Q: What does r2SCAN+rVV10 give for Rb2PbU3S8 (R3m)?
A: The m_e* in the ab plane is 2.2 m_e.